Simulation summary

DD-r2SCAN predicts that the Mg–Mg complex (Mg_Al–Mg_Al) in theta-alumina (global-minimum configuration found for each charge state) (remark: its two charges lie on unlike sites or axes; not checked against measurements) has a (+/0) defect level above the top of the valence band of 1.45 eV, a dε(+1/0)/dP, referenced to the VBM of -7 meV/GPa and a d(EC − ET)/dp, +1/0 level of 52 meV/GPa.